With r2SCAN meta-GGA, we obtain for AuC2Sc4Si in P-6m2 an interband imaginary permittivity ε″ at 3 eV of 9.8 and an interband imaginary permittivity ε″ at 5 eV of 6.2.
With r2SCAN meta-GGA, we obtain for AlAuPdZn in F-43m an interband imaginary permittivity ε″ at 3 eV of 11 and an interband imaginary permittivity ε″ at 5 eV of 5.2.
With r2SCAN meta-GGA, we obtain for Hf6RuAs2 in P-62m an interband imaginary permittivity ε″ at 0.5 eV of 61, an interband imaginary permittivity ε″ at 0.75 eV of 41, an interband imaginary permittivity ε″ at 1 eV of 33, an interband imaginary permittivity ε″ at 1.25 eV of 28, an interband imaginary permittivity ε″ at 1.5 eV of 28 and an interband imaginary permittivity ε″ at 2 eV of 21.
With r2SCAN meta-GGA, we obtain for Ca2Cu3Zn in Fmmm an interband imaginary permittivity ε″ at 0.5 eV of 33, an interband imaginary permittivity ε″ at 0.75 eV of 10, an interband imaginary permittivity ε″ at 1 eV of 5.7, an interband imaginary permittivity ε″ at 1.25 eV of 21, an interband imaginary permittivity ε″ at 1.5 eV of 16 and an interband imaginary permittivity ε″ at 2 eV of 7.0.
With r2SCAN meta-GGA, we obtain for CeCoAl in C2/m an interband imaginary permittivity ε″ at 0.5 eV of 36, an interband imaginary permittivity ε″ at 0.75 eV of 33, an interband imaginary permittivity ε″ at 1 eV of 33, an interband imaginary permittivity ε″ at 1.25 eV of 28, an interband imaginary permittivity ε″ at 1.5 eV of 24 and an interband imaginary permittivity ε″ at 2 eV of 21.
Calculations on CaMg2Zn10 in Fmmm with r2SCAN meta-GGA yield an interband imaginary permittivity ε″ at 3 eV of 10 and an interband imaginary permittivity ε″ at 5 eV of 2.9.
With r2SCAN meta-GGA, we obtain for B2LaN2Rh2Y in P4mm an interband imaginary permittivity ε″ at 3 eV of 11 and an interband imaginary permittivity ε″ at 5 eV of 7.0.
Calculations on Ni7P2Zn in I4/mmm with r2SCAN meta-GGA yield an interband imaginary permittivity ε″ at 0.5 eV of 60, an interband imaginary permittivity ε″ at 0.75 eV of 55, an interband imaginary permittivity ε″ at 1 eV of 49, an interband imaginary permittivity ε″ at 1.25 eV of 37, an interband imaginary permittivity ε″ at 1.5 eV of 26 and an interband imaginary permittivity ε″ at 2 eV of 19.